DFT results

Calculations on Lu2Rb3Sc7Te12 (C2/m, No. 12) (species: Rb) with r²SCAN+rVV10 yield a mean energy to give off all its Rb as a solid of 1.27 eV per Rb atom and a mass that it can give off as Rb of 10.5 %.